crystal & system & functional & remark & quadrupole coupling constant C_Q of ¹¹⁵In [MHz] & η$_Q$ \\
\hline
amorphous InGaZnO4 & In atom (bonded to 5 O; 3.64 Å from the defect) at an O vacancy holding one H (charge +1; as H on metal; the missing O was bonded to 1 In, 1 Ga and 1 Zn; nearest metals Ga at 2.0 Å, In at 2.3 Å, Zn at 2.5 Å, Ga at 2.8 Å and Ga at 3.2 Å) & DFT-r2SCAN & such values missed their lab check, which had only other elements; a learned potential made the glass & 112 & 0.45 \\